DFT results

Q: What does r²SCAN molecular dynamics give for one impact of a neutral 50 eV Ar atom on dimerized Si(100) (2×1) with a single H chemisorbed on every dimer atom (incident at 75° from the normal, on a line that passes 1.98 Å from H 1.4 Å above the top and 1.01 Å from H 1.4 Å above the top, slab at 0 K, depths below the host's highest atom, negative above it) (remark: one trajectory, not a mean)?
A: The kinetic energy of the projectile (at 26 fs) is 49.58 eV, the kinetic energy of the projectile (at 30.2 fs) is 48.75 eV, the kinetic energy of the projectile (at 36.2 fs) is 46.26 eV, the kinetic energy of the projectile (at 74.1 fs) is 41.80 eV, the kinetic energy of the projectile (at 125.2 fs) is 37.79 eV and the kinetic energy of the projectile (at 176 fs) is 30.50 eV.

Task: estimate the r²SCAN molecular dynamics result for one impact of a neutral 50 eV Ar atom on bare (100) face of Ge with tilted dimers in p(2×2) periodicity (incident along the normal, aimed at a point 0.1 Å from the highest Ge atom, on a line that passes 0.10 Å from Ge at the top and 1.87 Å from Ge 1.6 Å below the top, slab at 0 K, depths below the host's highest atom, negative above it) (remark: one trajectory, not a mean).
Answer: kinetic energy of the projectile (at 33.7 fs) 4.19 eV, kinetic energy of the projectile (at 47.5 fs) 4.34 eV and kinetic energy of the projectile (at 62 fs) 4.35 eV